With r2SCAN on r2SCAN+rVV10 geometries, we obtain for a Zr atom (in C4H13N2OZr; bonded to 2 N and O, and to 3 O of the surface) of the adsorbed product of the step O-Zr(NMe2)3* + H2O → O-Zr(NMe2)2(OH)* + HNMe2 (earlier: Zr(NMe2)4 binds at O-H and loses NMe2 as HNMe2) on hydroxylated hexagonal La₂O₃(0001) (10.0 OH/nm²) (surface coverage 0.83 nm⁻²) (remark: one of several forms of this termination; the surface is metastable, as it has a lower form; the product may have lower forms) a Q_Bader of Zr (ground state) of 2.56 e.

Calculations on the Ti_Zr-Y_Zr associate in monoclinic ZrO₂ (P2₁/c, monoclinic) (net charge -1 e) with r²SCAN yield a Bader charge on a single Zr atom at 3.1 Å from the defect centre of 2.66 e, an O Bader charge averaged over 2 atoms located 3.2 Å from the center of the defect of -1.33 e, a Bader charge on a single O atom at 3.6 Å from the defect centre of -1.33 e, a Bader charge on a single O atom at 3.8 Å from the defect centre of -1.37 e, a Bader charge on a single O atom at 4.1 Å from the defect centre of -1.34 e and a Bader charge on a single O atom at 4.2 Å from the defect centre of -1.37 e.

Calculations on the La_Zr-V_O associate in ordered Hf₀.₅Zr₀.₅O₂ (Pc, monoclinic) (polar orthorhombic phase, Hf and Zr in alternate (001) planes, charge +1, on the O site with 2 Zr at 2.04 to 2.16 Å and 1 Hf at 2.13 Å, atom: Zr with 7 O at 2.00 to 2.89 Å, 2.4 Å from the defect) with r²SCAN yield a QTAIM atomic charge of Zr in the ground state of 2.63 e and a shift in the QTAIM atomic charge of Zr from its value in the defect-free crystal of -0.04 e.